Calculated properties

[transition-state theory on rev-vdW-DF2//r2SCAN+rVV10] bare W(110) surface, tetraisopropoxohafnium adsorbed on a full inhibitor layer of aniline (bound by aniline → C6H6N* + ½ H2; 2.7 per nm²), less one molecule per cell,, at a gas pressure of 10 Pa, in a 1.48 nm² simulation cell (remark: not checked against measurements; with estimated vibrations): log10 of the equilibrium fractional coverage by the intact molecule, ignoring reactions (250 °C) = -8.6
[transition-state theory on HSE06-D3(BJ)//r2SCAN+rVV10] bare a-HfO₂, tricarbonyl(trimethylenemethane)ruthenium adsorbed, at a gas pressure of 10 Pa, in a 1.19 nm² simulation cell (remark: not checked against measurements; one patch of a glass that a learned potential made; the adsorbed molecule has a nearly broken bond): log10 of the equilibrium fractional coverage by the intact molecule, ignoring reactions (250 °C) = -3.2
[transition-state theory on r2SCAN+rVV10] bare Ru(10-10) surface, RuO4 adsorbed, at a gas pressure of 10 Pa, in a 0.92 nm² simulation cell (remark: a bond of the adsorbed molecule is much longer than in the gas; r2SCAN+rVV10's magnetism here may be an artefact): log10 of the equilibrium fractional coverage by the intact molecule, ignoring reactions (250 °C) = 0.0
[transition-state theory on HSE06-D3(BJ)//r2SCAN+rVV10] amorphous SiO2 with 4.1 OH per nm², bis(N,N'-diisopropylacetamidinato)cobalt adsorbed, 1.45 nm² cell, gas at 10 Pa (remark: not checked against measurements; one patch of a glass that a learned potential made; the slab has a lower form): log10 of the equilibrium fractional coverage by the intact molecule, ignoring reactions (250 °C) = -3.3
[transition-state theory on rev-vdW-DF2//r2SCAN+rVV10] TiN(100) (clean surface), Mo(CO)6 adsorbed on a full inhibitor layer of butanethiol (bound by BuSH → C4H9S* + ½ H2; 5.6 per nm²), less one molecule per cell,, at a gas pressure of 10 Pa, in a 1.78 nm² simulation cell (remark: not checked against measurements; the reference layer relaxed to a lower form; with estimated vibrations): log10 of the equilibrium fractional coverage by the intact molecule, ignoring reactions (250 °C) = -10.3
[transition-state theory on rev-vdW-DF2//r2SCAN+rVV10] bare Cu(111) surface, RuO4 adsorbed on a full inhibitor layer of butyltrihydroxysilane (bound by Si(nBu)(OH)3 → SiC4H11O3* + ½ H2; 5.4 per nm²), at a gas pressure of 10 Pa, in a 1.48 nm² simulation cell (remark: not checked against measurements; the reference layer relaxed to a lower form; with estimated vibrations): log10 of the equilibrium fractional coverage by the intact molecule, ignoring reactions (250 °C) = -8.6